- NiAl in Pm3̄m, step along [1-10] on the (110) surface, stepped (5 5 1̄) surface, 14.3 Å terraces separated by unreconstructed monolayer-high steps, edge termination favored by PBEsol at the middle of the chemical potential range, least coordinated site Al with 7 neighbors, 0.5 Al atoms per period above the bulk-plus-terrace count, evaluated for the Ni atom having 11 neighbors in a 2.98 Å radius: PBEsol outward displacement from the bulk position normal to the vicinal surface -0.01 Å, average change from bulk in the lengths of bonds to neighboring atoms -0.3 %, centre of the occupied d band (εd − EF) -2.16 eV
- RuAl in Pm-3m, step along [011] on the Al-ended (100) surface, unreconstructed, one layer high, from the vicinal (6 -1 1) surface with terraces 12.6 Å wide, lowest-energy edge termination in PBEsol at midway chemical potentials, whose least coordinated atom is Al with 6 neighbours, stoichiometric, for the Al atom with 13 neighbours within 3.09 Å: PBEsol outward displacement from the bulk position normal to the vicinal surface -0.07 Å, average change from bulk in the lengths of bonds to neighboring atoms -1.2 %